HSE06 gives the point defect Te_{O} in ZnO (energetically preferred configuration in each charge state) (remark: not checked against measurements) a change in defect formation energy at -1.5% volumetric strain under hydrostatic deformation, charge state +1, Fermi level at the VBM of 309 meV, a change in defect formation energy at +1.5% volumetric strain under hydrostatic deformation, charge state +1, Fermi level at the VBM of -300 meV, a change in defect formation energy at -2% biaxial strain in the (001) plane for charge state +1, with the Fermi level at the VBM of 415 meV, a change in defect formation energy at +2% biaxial strain in the (001) plane for charge state +1, with the Fermi level at the VBM of -580 meV, a change in defect formation energy at -1% strain under uniaxial stress along [100], charge state +1, Fermi level at the VBM of 95 meV and a change in defect formation energy at +1% strain under uniaxial stress along [100], charge state +1, Fermi level at the VBM of -67 meV.
PBE0-D3(BJ)//ωB97X-D3(BJ) gives the addition channel of the gas-phase WOF4 + Si2H6 reaction leading to W(SiH3O)(SiH3)F4 (remark: not checked against measurements) a reaction enthalpy ΔHr (298 K) of 12.8 kJ mol⁻¹.
rev-vdW-DF2 gives the reaction Al(EtCp)(CH3)* → Al(CH3)* + (EtCp)* on Al-terminated NiAl(100) (remark: this method puts whole depositions too far uphill; an adsorbate's ring lies on the surface, and has nearly left its metal) an energy change of the surface reaction, each species adsorbed on its own of -1.21 eV.
r2SCAN+rVV10 gives the band of the bend of OH bonded to Si (mixed with the motion of the slab's own bonds; Si-O stretch of OH bonded to Si; 2 modes per cell) at the reacting site before the step O-HfCl3* + H2O → O-HfCl2(OH)* + HCl (earlier: HfCl4 binds at O-H and loses Cl as HCl) on α-cristobalite SiO2(101) with 4.9 single silanols per nm² (1.6 nm² cell) (remark: less sure, as it couples to atoms that were held) a portion of the band attributable to the stated motion of 65 %.
DD-PBE0 on HSE06 geometries predicts that the point defect Co_{In} in c-In2O3 (charge -1, spin 3/2, on the In site with 6 O at a mean 2.19 Å, about C2 symmetry, nucleus: In with 6 O at 2.15 to 2.24 Å, 3.32 Å from the atom with the most spin, mean of 2 alike) (remark: rough, as it's sensitive to the k-mesh; the isotropic part lacks core polarization) has a Fermi contact hyperfine parameter a of ¹¹⁵In of -8.65 MHz and an axial component of the ¹¹⁵In hyperfine tensor, (A∥ − a_iso)/2 of 0.35 MHz.
r2SCAN gives an O atom (bonded to 2 In and 2 Zn; 3.47 Å from the defect) at an O vacancy holding one H (charge +1; as H on metal; the missing O was bonded to 2 In, 1 Ga and 1 Zn; nearest metals Ga at 1.7 Å, In at 2.2 Å, In at 2.5 Å, Zn at 2.5 Å and Ga at 3.2 Å) in amorphous In-Ga-Zn oxide (In:Ga:Zn = 2:1:3) (remark: not checked against measurements; a learned potential made the glass; without the cell's charged background, about 0.2 eV higher per unit of positive charge; with the core hole its sign may differ) an initial-state O 1s core-level binding energy shift relative to the O average in the defect-free film of -0.28 eV and an initial-state contribution to the O 1s binding energy shift, referenced to the same atom with no defect present of 0.13 eV.
ωB97M-V/SMD//B3LYP-D4 gives the aqueous cleavage of the In-N bond of In(NH2)2(NH3)-NHIn(NH2)2(NH3) (a cluster model of InN) by HF with H3O⁺ (3 further explicit waters, etchant at 1 mol/L, its parts already together, an alternative to the lowest path found, direct path with no adduct) (remark: this method missed its lab check; the metal has fewer neighbors than in many solids, so may react far more easily than its film; the metal may hold too few waters; ωB97M-V's barriers on metals are below measured ones; forms with a further bridge, which can be much lower, were left out) a Gibbs free energy of activation ΔG‡ at 25 °C for the greatest climb from the reactants or any previously reached minimum of 89.8 kJ mol⁻¹.
r2SCAN on HSE06 geometries predicts that the point defect Ta_{Hf} in HfZrO4 (No. 7) (polar orthorhombic phase, Hf and Zr in alternate (001) planes, charge 0, spin 1/2, about C1 symmetry, nucleus: Zr with 7 O at 2.04 to 2.26 Å, 3.46 Å from the atom with the most spin) has a net spin within the atom's Voronoi cell of 0.013 electrons.
harmonic transition-state theory on r2SCAN+rVV10//rev-vdW-DF2 gives the reaction (CH3)2NNH2* → CH3N(CH2)NH2* + H* on Mo(110) precovered with 5.3 Br per nm² (1.12 nm² cell) (remark: the same calculation in rev-vdW-DF2 missed its lab check on clean surfaces' barriers; any barrier to entering the layer is left out; may be too fast, as any rise to the separated fragments isn't counted) a decadic logarithm of the reactive sticking coefficient at 300 °C in the absence of blocking by the layer of 0.0.
r2SCAN gives a Ga atom (bonded to 4 O; 3.21 Å from the defect) at interstitial H (charge -1; as H on metal; nearest metals Zn at 1.6 Å, Zn at 1.7 Å, Ga at 3.2 Å, Ga at 3.2 Å and Ga at 3.5 Å) in Ga-Zn-O in the amorphous phase (Ga:Zn at. ratio 1:1) (remark: not checked against measurements; a learned potential made the glass; usually not the lowest form at this charge; includes a lasting rearrangement of the glass; without the cell's charged background, about 0.2 eV higher per unit of positive charge; with the core hole its sign may differ) an initial-state Ga 1s core-level binding energy shift relative to the Ga average in the defect-free film of 0.29 eV and an initial-state contribution to the Ga 1s binding energy shift, referenced to the same atom with no defect present of 0.05 eV.
HSE06 on r2SCAN geometries predicts that a Ga atom (neighbours O at 1.82, 1.86 and 1.95 Å; nearest metal Zn at 2.62 Å; 3.17 Å from the defect) with the most spin in its sphere at an O vacancy holding one H (charge 0; as H on metal; the missing O was bonded to 1 In, 1 Ga and 1 Zn; nearest metals Zn at 2.3 Å, Ga at 2.4 Å, In at 2.6 Å, Ga at 2.9 Å and Zn at 3.1 Å) in non-crystalline In–Ga–Zn oxide with [In]:[Ga]:[Zn] = 1:4:1 (remark: a learned potential made the glass; this form is never the stable one in HSE06) has a local s spin magnetization inside the PAW sphere of 0.124 electrons, a np↑ − np↓ within the atomic PAW sphere of 0.103 electrons and a local d spin magnetization in the PAW sphere of 0.012 electrons.
r2SCAN on HSE06 geometries predicts that the N_{O}–F_{O} pair in cubic Y2O3 (No. 206) (charge -1, spin 1/2, about C1 symmetry, nucleus: F with 4 Y at 2.30 to 2.46 Å, part of the defect, 2.32 Å from the atom with the most spin) (remark: this charge is never the stable one; in a test radical the isotropic part was over 25% off the all-electron value) has an isotropic ¹⁹F hyperfine coupling constant of 225 MHz and an axial component b of the fluorine-19 hyperfine interaction (A∥ = a_iso + 2b) of 31.8 MHz.
PBEsol on r2SCAN geometries gives Ga diffusion by exchange with a vacancy in NbB2 (No. 191) (replacing niobium, with a niobium-site vacancy as its partner) (remark: not checked against measurements; activation energies built on it missed their lab check) an in-plane migration barrier, (001) plane of 4.81 eV, an upper bound on the migration barrier for three-dimensional diffusion of 8.34 eV and an energy of the highest solute–vacancy exchange transition state above the lowest-energy solute–vacancy pair of 4.81 eV.
r2SCAN predicts that Si on Hf's site next to Si on Hf's site in monoclinic HfO2 (P21/c) (net spin 1 μB at charge -1 and 0 μB at charge -2) (remark: one charge is never the lowest (negative U); the host also self-traps holes; such values missed their lab check) has a luminescence band width at 0 K for capture of a hole by the defect with charge -2 of 0.58 eV.
rev-vdW-DF2 gives the reaction Co(Me-amd)2* → Co(Me-amd)* + Me-amd* on Co/Si-terminated CoSi2(110) (Me-amd: N,N'-dimethylacetamidinate) (remark: this method puts whole depositions too far uphill) an energy change of the surface reaction, each species adsorbed on its own of -2.48 eV.
DD-r2SCAN predicts that Ti on Mg's site in MgO (Fm-3m) (net spin 0 μB at charge +2 and 1 μB at charge +1) (remark: such values missed their lab check) has a luminescence band width at 0 K for capture of a hole by the defect with charge +1 of 0.77 eV.
rev-vdW-DF2 predicts that CH3 on Si-terminated NbSi2(10-12) with 11.7 preadsorbed Si atoms per nm² (slab area 1.53 × 10⁻¹⁴ cm² per cell) (remark: the layer has a lower arrangement that the search missed) has a Bader net charge Q_ads of -0.65 e, a change in surface work function after adsorption of -0.17 eV and a highest harmonic vibrational frequency of the adsorbate of 3006 cm^-1.
BEEF-vdW on rev-vdW-DF2 geometries gives an ordered monolayer of the phosphonic acid C6H7O3P (R-PO(OH)2 → RPO3H* + ½ H2, R = phenyl) on clean Rh(111) (Γ = 4.02 molecules nm⁻², 2/cell) (remark: this kind of calculation missed its lab check; such changes were mostly too negative) a ΔWF upon coating of -1.50 eV.
RPBE//r2SCAN+rVV10 predicts that the reaction Zr(C2H5)3* + F* + C2H6(g) → Zr(C2H5)4* + HF(g) at a top Zr atom (originally bonded to 6 F) on beta-ZrF4 (-111) (periodic surface cell, 1.80 nm² in area) (remark: not checked against measurements) has an energy of reaction for ligand uptake of 3.08 eV.
r2SCAN+rVV10 predicts that the reaction Al-N-H* + BCl3 → Al-N-BCl2* + HCl (next cycle's ligand exchange; following N-H* + AlMe3 → N-AlMe2* + CH4 and then N-AlMe2* + NH3 → N-AlMe(NH2)* + CH4 and then N-AlMe(NH2)* + NH3 → N-Al(NH2)2* + CH4; the grafted Al is bonded to one N and two NH2 of the surface) on β-Si3N4(0001) surface with 6.0 NH2/nm² and 6.0 NH/nm² (simulation box cross-sectional area: 1.50 nm2) has a ΔE_ZPE for the forward barrier from the adsorbed state of -0.02 eV, a zero-point correction to ETS − E(separated reactants) of 0.07 eV, a ZPE correction to the pre-reaction adsorption energy of 0.09 eV and a ZPE(separated products) − ZPE(separated reactants) of -0.09 eV.
ωB97X-D3(BJ) gives the reactant complex of the gas-phase abstraction Cu(hfac)(vtms) + H → Cu(Si(CH2)(CH3)2(CHCH2))(hfac) + H2 (doublet; hfac: hexafluoroacetylacetonate, vtms: vinyltrimethylsilane, SiC5H12) a r_C–H (bond cleaved in the reaction) of 1.10 angstrom, a Mayer bond order of the C–H bond broken in the reaction of 0.92, a H–H distance (bond formed in the reaction) of 2.52 angstrom and a MBO(H–H) for the bond made in the reaction of 0.00.
r2SCAN+rVV10 predicts that the band of the S-H stretch of weakly hydrogen-bonded SH bonded to Ge (one mode per cell) at the reacting site before the step S-H* + HfCl4 → S-HfCl3* + HCl on Ge(100)-(2×1), with one SH and one H on each dimer, and every SH on the same side of the row (1.3 nm² cell) has a ⟨d⟩ of the stretching bonds of 1.350 angstrom, a Cartesian interatomic force constant along the bond of 23.9 eV/Å² and a H···S hydrogen-bond length of 2.75 angstrom.
LDA predicts that polar orthorhombic (Pca21) HfO2 with La on 3.12% of the cation sites and H on 1.56% of the anion sites (stress-free cell, one SQS of composition Hf31LaO63H, uniform +P to -P reversal, polar ↔ spacer layers) (remark: the same calculation in r2SCAN+rVV10 missed its lab check; another path to the same state is lower; real films switch at far lower fields) has a forward intrinsic coercive field (maximum-slope estimate from the switching path) of 21.4 MV/cm and a backward-switching intrinsic Ec, from the steepest gradient of the energy–polarization path of 19.5 MV/cm.
PBE0-D3(BJ)//ωB97X-D3(BJ) gives the reactant complex of the gas-phase protolysis TiCl4 + CH3SH → Ti(CH3S)Cl3 + HCl (singlet) (remark: not checked against measurements) an enthalpy relative to the separated reactants at 298 K of -36.1 kJ mol⁻¹.